{"formula": "HfSi2O6", "sg": "C2, no. 5", "xc": "GW (G0W0@PBE)", "calculated direct gap Eg,dir [eV]": 7.606}
{"formula": "CdSnN2", "sg": "R3m, no. 160", "xc": "MACE-MPA-0 (machine-learned potential)", "stiffness matrix element C44 [GPa]": 31.78, "ν (Hill average)": 0.360, "longitudinal sound velocity vl (polycrystalline) [km s⁻¹]": 5.094, "polycrystalline transverse sound velocity [km s⁻¹]": 2.381, "ΘD (elastic) [K]": 314.9}
{"formula": "LaMnPb2", "sg": "I4/mmm", "xc": "DFT-PBE", "remark": "not the ground state", "net magnetic moment μ [μB per atom]": 0.97}
{"formula": "CaSrZr2O6", "sg": "P4/mmm, no. 123", "case": "external pressure of 20 GPa", "xc": "DFT-PBEsol", "volumetric change [%]": -9.347}
{"formula": "BiSbSe2Te", "case": "sheet, uniaxial strain εxx = +2%, x ∥ shortest lattice vector", "xc": "hybrid DFT (HSE06)", "calculated energy band gap [eV]": 1.22}
{"formula": "MnPtNi6", "sg": "P4/mmm, no. 123", "xc": "DFT-PBE", "net magnetic moment μ [μB per atom]": 0.92}
{"formula": "ordered Si0.5Ge0.5", "sg": "P63/mmc, no. 194", "xc": "GFN1-xTB (tight binding)", "bulk elastic modulus [GPa]": 105}
{"formula": "Ti2CN", "sg": "P3m1, no. 156", "case": "-1.2% uniaxial deformation along [0001]", "xc": "GFN1-xTB (tight binding)", "atomic volume [Å3/atom]": 9.5}
{"formula": "BaCaTi2O6", "sg": "P4/mmm, no. 123", "case": "(001) biaxial strain, ε = +1.5%", "xc": "PET-MAD-S 1.6+D3(BJ) (machine-learned potential)", "elastic strain energy [meV/atom]": 6.115, "average of the two in-plane principal stresses (tension taken as positive) [GPa]": 5.312}
{"formula": "Mg5HgS6", "sg": "P3m1, no. 156", "xc": "DFT-PBEsol", "CBM effective mass [m0]": 0.24}
{"formula": "zinc-blende GeC", "sg": "F-43m", "xc": "DFT-PBEsol", "E_form [eV per atom]": 0.36}
{"formula": "YNbO4", "sg": "P-4m2, no. 115", "case": "external pressure of 4 GPa", "xc": "DFT-PBE", "volumetric change [%]": -2.401}
{"formula": "ordered W0.5Mo0.5O3", "sg": "P21, no. 4", "case": "+2.25% uniaxial deformation along [100]", "xc": "DFT (r2SCAN)", "remark": "doubtful: the cells may differ in a second way, such as a distortion that only some of them made, so their differences needn't come from the stated change", "b-axis length [Å]": 7.528, "c-axis length [Å]": 7.330, "mean transverse strain ε_trans [%]": -0.746}
{"formula": "Hf2Sn3O10", "sg": "R-3m, no. 166", "xc": "DFT-PBE", "E_form [eV per atom]": -2.23}
{"formula": "PbGe", "sg": "F-43m, no. 216", "xc": "rSCAN", "atomic volume [Å3/atom]": 31.9}
{"formula": "PtH4", "sg": "I41md", "case": "-1% biaxial strain in the (001) plane", "xc": "DFT-PBEsol", "εzz (z normal to the (001) plane) [%]": 1.640}
{"formula": "HfFeSi", "sg": "Pnma", "xc": "DFT-PBE", "largest local magnetic moment (spin contribution) [Bohr magnetons]": 0.000}
{"formula": "K2SeBr6", "sg": "Fm-3m, no. 225", "case": "[110] axis strained by +1%, remaining dimensions unchanged", "xc": "rSCAN", "remark": "doubtful", "direction-averaged hole mass mh (harmonic mean) [m0]": 1.087}
{"formula": "Zr3VTi4Si8", "sg": "Pmm2, no. 25", "xc": "MACE-MPA-0 (machine-learned potential)", "atomic volume [Å3/atom]": 15.7}
{"formula": "GaTe", "case": "sheet", "xc": "r²SCAN+rVV10", "remark": "doubtful: the result may have an error that comes from the set-up or the analysis", "CBM effective mass [m0]": 0.27}
{"formula": "Mn3Fe3Ga2", "sg": "C2/m, no. 12", "xc": "DFT-PBEsol", "net magnetic moment μ [μB per atom]": 1.24}
{"formula": "NaLiTa2O6", "sg": "R3", "xc": "SevenNet-l3i5 (machine-learned potential)", "atomic volume [Å3/atom]": 11.7}
{"formula": "LiInO2", "sg": "I41/amd, no. 141", "case": "-1% uniaxial deformation along [001]", "xc": "DFT (LDA)", "calculated direct gap Eg,dir [eV]": 2.801}
{"formula": "4H-Ge", "case": "(10-10) in-plane biaxial strain of +2.25%, no out-of-plane cell relaxation", "xc": "GFN1-xTB (tight binding)", "lowest Γ-point phonon frequency excluding acoustic modes (imaginary reported as negative) [cm^-1]": 42.97}